Within r2SCAN molecular dynamics, the recoil ejection of OSiF2(OH) from the surface of rearranged form of amorphous SiO2 with free OH, then modified (added HF: 5.5 per nm²) (kick along the outward normal to the group OSiF2(OH) as a whole, which has 1 O-Si bond to the surface and whose O lies 2.54 Å below the highest atom, 1.45 nm² cell at 0 K, one trajectory after a recoil of 14.4 eV) (remark: a learned potential made the glass) is found to have a net spin moment inside the atomic spheres of the OSiF2(OH) at 10.3 fs of 0.00 Bohr magnetons, a net spin moment inside the atomic spheres of the OSiF2(OH) at 20.8 fs of 0.00 Bohr magnetons, a net spin moment inside the atomic spheres of the OSiF2(OH) at 34.3 fs of 0.00 Bohr magnetons, a net spin moment inside the atomic spheres of the OSiF2(OH) at 49.3 fs of 0.00 Bohr magnetons, a net spin moment inside the atomic spheres of the OSiF2(OH) at 71.8 fs of 0.42 Bohr magnetons and a net spin moment inside the atomic spheres of the OSiF2(OH) at 101.8 fs of 0.79 Bohr magnetons.